When the aqueous conversion of [Cu(C4H13N3)(H2O)2]²⁺ (square pyramidal, doublet, ligand bound by 3 amine N) to [Cu(C4H13N3)(H2O)3]²⁺ (octahedral, doublet, ligand bound by 3 amine N) (balanced by liquid water; ligand, in any protonation state: diethylenetriamine) is calculated with ωB97M-V/SMD//B3LYP-D4 with no outer waters (remark: not checked against measurements), the standard Gibbs energy change at 25 °C is 4.7 kJ/mol.
We ran HSE06-D3(BJ)//r2SCAN+rVV10 on the reaction HfH* + F* + H2(g) → HfH2* + HF(g) at a top Hf atom (originally bonded to already come out onto the surface, 6.3 Å from its site, and has 6 F) on fluorinated (-111) facet of m-HfO2 carrying 18.3 F per square nanometre (restructured surface, 1.31 nm² supercell) (remark: not checked against measurements; the surface has many rebuilt forms, and lower ones may exist; the surface is metastable, as it has a lower form) and found that its reaction energy of ligand uptake is 1.87 eV.
When an F atom (in a molecule with no bond to the surface; bonded to Cl; F-Cl 1.67 Å) of intact adsorbed ClF3 on (0001) face of ruthenium with 25% of its hcp hollows filled by oxygen in a 2×2 superstructure (coverage 0.99 × 10¹⁴ cm⁻²) is calculated with r2SCAN on r2SCAN+rVV10 geometries (remark: partly dissociated, with a bond stretched by over 18%; at best metastable, as a reacted form is lower), the Bader charge on F in the ground state is -0.41 e.
We ran ωB97M-V//PBE0-D3(BJ) on the gas-phase reaction CoCp(CO)(NMe3) → CoCp(CO) + NMe3 (remark: this method missed its lab check; a ground state's spin is unsure) and found that its BDE_298 is 62.4 kJ/mol, its free energy change ΔG for the reaction at 298 K, 1 bar is 17 kJ/mol, its free energy change ΔG for the reaction at 500 K, 1 bar is -15 kJ/mol and its free energy change ΔG for the reaction at 700 K, 1 bar is -47 kJ/mol.
When an F atom (in C2HF3O2; bonded to C; one of 3 alike) of reacted CF3COOH (inserted into a surface Si-Si bond) on Cl/Si(100)-(2×1) (1 ML, one Cl per dimer atom) (coverage 0.85 × 10¹⁴ cm⁻²) is calculated with HSE06 ΔSCF on r2SCAN+rVV10 geometries (remark: not checked against measurements; other products may be lower), the F 1s binding energy minus that of F bonded to C in gaseous CF3COOH is -1.46 eV.
We ran HSE06 on an O vacancy with added N near the interface of amorphous SiO2 on amorphous InGaZnO4 (model 2) (0.5 Å into the amorphous InGaZnO4 from interface 1) (remark: one site in one model) and found that its net spin moment of the cell at charge 0 is 1 Bohr magnetons, its d_min of the N atom (bond to Si, q = 0) is 1.751 angstrom, its intrinsic atomic orbital (IAO) partial charge of N in charge state 0 is -0.88 e and its max. Hirshfeld spin per atom (N, q = 0) is 0.79 Bohr magnetons.
When O vacancy near the amorphous HfO2/amorphous Al2O3 interface (5.5 Å into the amorphous HfO2 from interface 1, total charge +2, reaction: H in the O vacancy + H on a nearby anion → the vacancy + H2) is calculated with HISS + transition-state theory with a kT/h prefactor (remark: one path at one site in one model; the reactants have a lower arrangement; not checked against measurements), the log10 of the forward rate constant (s⁻¹) from the ZPE-corrected barrier at 125 °C is 9.9 and the log10 of the forward rate constant (s⁻¹) from the ZPE-corrected barrier at 400 °C is 11.4.
We ran r2SCAN+rVV10 on an MFM capacitor at V = 0 (film: Pca21 Hf0.5Zr0.5O2 (001), both electrodes: Mo (110)) (8 cation planes thick, ordered alloy, bcc Mo strained to fit the film, abrupt single-domain model, polarization counted from cubic fluorite, with 1/2 O removed and 1/2 F added for each outermost cation at its top interface, polarized away from the top interface) (remark: the same calculation in HSE06 missed its lab check) and found that its electron Schottky barrier height with polarization pointing away from the interface is 1.55 eV, its n-type Schottky barrier with polarisation pointing towards the interface is 1.43 eV, its hole SBH at the interface on the tail side of the polarization vector is 3.06 eV and its p-type Schottky barrier with polarisation pointing towards the interface is 3.18 eV.